Computed values

Compound & Symmetry & Case & Theory & Remark & Result & expt. \\
\hline
AlGa2N3 & Cmc21, No. 36 & - & GGA-PBEsol & - & density 5.213 g/cm3; ⟨d_NN⟩ 1.908 Å; a 9.474 Å; b lattice parameter 5.467 Å; lattice constant c 5.128 Å; average nearest-neighbor distance around Al (CN = 4) 1.891 Å & - \\
In5P3As2 & R3m & - & PET-OMat-S (machine-learned potential) & - & elastic constant C44 25.42 GPa & - \\
ordered Ge1.5Si1.5N4 & C2, No. 5 & B-for-Si substitution (site 2 of 2), 1-in-6 replacement & LDA & - & M_tot per cell 0.945 μ_B; maximum atom-resolved spin moment 0.089 μ_B & - \\
ordered SnS1.5Se0.5 & Pm, No. 6 & nanosheet, 2-layer stack & PBEsol+D3(BJ) & - & electron affinity (EA) 5.40 eV & - \\
IrPtPd2Si4 & Pm, No. 6 & neutral Pd vacancy defect (next to 2 Pd, 2 Pt and 6 Si), cell size N_atoms = 32 & r²SCAN & - & average outward relaxation of the first-neighbor shell around the defect -0.072 Å; largest atomic shift in the host crystal 0.195 Å & - \\
CsCl-type LiHg & - & - & r²SCAN & - & electronic density of states near the Fermi level (within about 0.4 eV) 0.306 states/eV per atom & - \\
Sc2Sn2O7 & Fd-3m, No. 227 & neutral Sc vacancy defect, cell size N_atoms = 44 & GGA-PBEsol & doubtful: the moment doesn't fit the electron count, so bands are partly filled on this k-mesh & M_tot per cell 2.752 μ_B; maximum atom-resolved spin moment 0.191 μ_B & - \\
Al2GaP2As(010) slab & Imm2, No. 44 & 7.9-Å-thick slab & PBE0@PBE & - & IP 6.21 eV & - \\
Pb2SnI6 & P-3m1, No. 164 & - & r2SCAN+rVV10 & - & calculated max. energy gap near E_F 2.257 eV; calculated occupied-unoccupied gap 2.257 eV & - \\
ordered Si0.0625Ge0.9375 & P3m1, No. 156 & neutral Si-on-Ge antisite defect (site 4 of 15), 48-atom simulation cell, Ge-rich chemical potentials & PET-OMat-S (machine-learned potential) & - & formation energy E_f -0.06 eV & - \\
eta2-AlCu & C2/m & (010) surface, 8.0 Å film & LDA & - & ⟨d_NN⟩ 2.438 Å; distance between the top and bottom atomic planes of the slab 6.298 Å; min. internuclear distance 2.373 Å & - \\
rhombohedral Bi2Se3 & R-3m & sheet, 2 layers & HSE06@PBE & - & electron affinity (EA) 4.94 eV & - \\
B2 MgY & Pm-3m & - & GGA-PBE & - & electronic density of states near the Fermi level (within about 0.4 eV) 1.055 states/eV per atom & - \\
2H-SiC & P63mc & P substituting for C, 1 in 24 & revPBE+D3(BJ) & doubtful & M_tot per cell 0.406 μ_B; maximum atom-resolved spin moment 0.005 μ_B & - \\
ordered ZrSSe0.5Te0.5 & Pm, No. 6 & nanosheet, layer count 1 & PBE+D3(BJ) & - & cleavage energy 0.42 J m-2 & - \\
ordered In0.75Ga0.25Te0.5Se0.25S0.25 & Cm, No. 8 & - & PBEsol+D3(BJ) & doubtful: it includes the strain energy of another functional's geometry & alloy formation enthalpy from the Cm parent compounds In4Te2SeS and Ga4Te2SeS -3.574 meV/atom & - \\
YSc2N3(110) slab & I4/mmm, No. 139 & 4.6-Å-thick slab & GGA-PBEsol & - & ⟨d_NN⟩ 2.152 Å; distance between the top and bottom atomic planes of the slab 2.436 Å; min. internuclear distance 2.076 Å & - \\
PbSiC2 & P3m1 & (11-20) surface, 3.4 Å film & GGA-PBE & - & IP 4.92 eV & - \\
ordered GaSe0.5S0.5 & P3m1, No. 156 & Te-for-S substitution (site 1 of 2), 1-in-8 replacement & PBE+D3(BJ) & - & a 3.723 Å; lattice constant c 15.81 Å; average distance from the dopant site to its 3 nearest neighbors 2.625 Å; relative change in volume per atom 2.679 % & - \\
Cd & - & (001) thin film, ~11 Å thick, outermost Cd replaced by Ag & optB86b-vdW & - & work function φ 4.15 eV & - \\
hexagonal NbB2 & - & - & PET-OMat-S (machine-learned potential) & - & formation energy from the elements -0.69 eV per atom & formation enthalpy -246.9 kJ/mol, or -0.853 eV/atom (hexagonal) \\
calcite-type TiBO3 & R-3c & - & GGA-PBE & - & formation energy from the elements -2.60 eV per atom & - \\
Ag2O3 & Fdd2, No. 43 & neutral O vacancy defect (2-fold site), 30-atom simulation cell, Ag-rich chemical potentials & PET-OMat-S (machine-learned potential) & - & formation energy E_f 0.18 eV & - \\
rock-salt SnAs(001) slab & - & 11.4-Å-thick slab & WC & doubtful & electronic density of states near the Fermi level (within about 0.2 eV) 0.492 states/eV per atom & - \\